MgSb2Te4 (#12) by r²SCAN+rVV10 → electron effective mass for density of states calculations 0.19 m₀, effective density of states in the conduction band at 300 K 2e+18 cm⁻³, energy difference between the first and second conduction bands 0.36 eV, effective hole mass 0.40 m₀, m_dh* 1.3 m₀, hole effective density of states (Nv) at 300 K 3.8e+19 cm⁻³
CaLa (#129) by DFT-r2SCAN → magnetic moment 0.00 μB/atom
H2Te (dihydrogen telluride) (#11) by r²SCAN+rVV10 → wavelength at the reflectance minimum 520 nm, reflectance at the dip minimum 36 %
Rb4PdAs2S8 (#2) by r²SCAN+rVV10 → hole effective mass m_h* at 6° from [010] 2.3 m₀, effective mass of holes at 5° to the ab-plane normal 6.3 m₀, hole effective mass at 9° from the a axis 14 m₀
Mg4TiIn5 (#123) by DFT-r2SCAN → mean Ti spin magnetic moment including the spin polarization it induces 1.22 μ_B
Co5Zn4 (#139) by DFT-r2SCAN → volume 12.0 Å3/atom
C11H9FN2O3 (#2) by r²SCAN+rVV10 shifted to the HSE06 gap → n(0) 1.74, ion-clamped dielectric constant 3.04, refractive index at a wavelength of 589 nm 1.79, static electronic birefringence 0.421, birefringence at a wavelength of 589 nm 0.476, constringence 23
K2CN2 (potassium carbodiimide) (#12) by DFT-HSE06 → calculated electronic band gap 4.61 eV
Sr2SnBiAs (#11) by r²SCAN+rVV10 shifted to the HSE06 gap → calculated optical absorption onset relative to E_g 0.51 eV, direct absorption onset at α = 10 μm⁻¹ 1.74 eV, absorption coefficient at 589 nm from direct transitions 29 per μm, η_max of an ideal 0.5 μm thick solar cell (direct transitions only) 7.6 %
Bi7Nb3O18 (#1) by DFT-r2SCAN → energy separation between the two highest valence bands 0.04 eV
LaGaOS2 (#57) by DFT-r2SCAN → modulus of rigidity 39.7 GPa, elastic modulus 103 GPa, Poisson coefficient 0.30, ρ 5.16 g/cm3, bulk modulus −V(∂P/∂V) 84.6 GPa, A_U 0.75
Hf3Ni7As4 (C2/m) by DFT-r2SCAN → volume 13.7 Å3/atom